With DD-r2SCAN, we obtain for a C_{N} center in beta-trisilicon tetranitride in P63/m (N site with Si coordination number 3 and average bond distance 1.73 Å, supercell moment 0 μB for charge +1, 1 μB for charge 0) a trap level Et − Ev (+/0) of 1.37 eV and a trap depth Ec − Et (+/0) of 5.58 eV.